crystal  symmetry  case  method  WF [eV]  observed
cubic TiC(100) surface  -  -  LDA  4.88  work function = 3.8 eV ((100) face)
Hf2NbGe2(111) surface  P4/mbm, No. 127  -  r²SCAN  4.23  -
Zr5N2(201) surface  C2/c, No. 15  -  r²SCAN  2.93  -
Ce3HgO  Pm-3m  (111) surface  r2SCAN+rVV10  3.30  -
Ti2GeSi3  C2221  (130) surface  r²SCAN  4.14  -
Ba3Ge5(111) surface  Cmcm, No. 63  -  LDA  2.33  -
HfTi2AlN(011) surface  Cmcm, No. 63  -  r²SCAN  3.75  -
Nb2IrAl3(11-20) surface  P63/mmc, No. 194  -  r²SCAN  3.99  -
NiPdAl2(110) surface  P4/mmm, No. 123  NM calculation  r²SCAN  4.84  -
Sr2Pd2Sb(110) surface  C2/c, No. 15  -  r2SCAN+rVV10  2.14  -
Rh5Pt2(112) surface  C2/m, No. 12  -  r²SCAN  5.33  -
La5Pb4  Pnma  (001) surface  r2SCAN+rVV10  2.66  -